Calculated properties

1. NbLaBa2O6 (I4/m, #87): PBEsol lowest zone-centre optic mode frequency (negative when imaginary) -51.77 1/cm
2. rhodium(III) bromide (C2/m, #12), at 2 GPa: PET-MAD-S 1.6+D3(BJ) (machine-learned potential) lowest zone-centre optic mode frequency (negative when imaginary) 78.10 1/cm
3. tetragonal barium metaplumbate: PBE0 calculated minimum direct band gap 1.024 eV
4. tetragonal zircon BiVO4 (I41/amd), +0.75% biaxial strain in the (001) plane: r2SCAN strain energy Es 0.949 meV/atom, average in-plane stress (tensile positive) 1.390 GPa